Task: estimate the M06-SX result for Y substituting for La in LaInOSe2 [Aem2] (1 in 8).
Answer: calculated widest gap near the Fermi level 2.112 eV and calculated gap between filled and empty levels 2.112 eV

Q: What does BEEF-vdW give for Ba2 O1 S1 [P-4m2, #115]?
A: The calculated band gap is 2.24 eV.